Calculated properties

formula & space group & functional & remark & E_f [eV per atom] & measured \\
\hline
Zr6C5 & C2/m & PET-OMAD-S (machine-learned potential) & - & -0.92 & - \\
GeSi3O8 & C2 & PBE+D3 & doubtful: it includes the strain energy of another functional's geometry & -2.43 & - \\
NbTaSTe3 & P3m1 & r2SCAN+rVV10 & - & -0.64 & - \\
As2O5 & Cmmm & MACE-MPA-0 (machine-learned potential) & - & -0.99 & As2O5 (P212121): formation enthalpy = -918 kJ/mol (298 K) \\